r2SCAN+rVV10 run on WTeSe in P-3m1 finished: shear modulus = 23 GPa, Young's modulus = 58 GPa
r²SCAN run on NaGeBO4 in I-4 finished: bulk modulus = 97 GPa
r2SCAN+U run on SrLaMnNbO6 in #7 finished: bulk modulus = 147 GPa
r²SCAN run on Ta6GaC4 in #63 finished: phonon-limited resistivity at 300 K along the best direction in r2SCAN = 56.11 μΩ cm
HSE06 run on CaAgAs in P-62m finished: theoretical band gap = 0.00 eV
r²SCAN run on Zr4Fe2N in #227 finished: volume = 16.4 Å³/atom
r²SCAN run on HfTi5C3 in #12 finished: bulk modulus = 190 GPa
r2SCAN+rVV10 run on SF6 in C2/m finished: net magnetic moment = 0.00 μB/atom
HSE06 run on MnSc2O4 in #227 finished: largest atomic moment = 4.14 μB, magnetisation = 0.00 T, lead of parallel spins over the best other order = -6 meV per magnetic atom
r²SCAN run on Ca3GdTe4 in #47, (001) surface finished: work function = 2.69 eV
HSE06 run on Pb3Ga3SbSi2O14 in #150 finished: formation energy = -1.95 eV/atom
HSE06 run on CdBeTe2 in #33 finished: theoretical least direct gap = 2.73 eV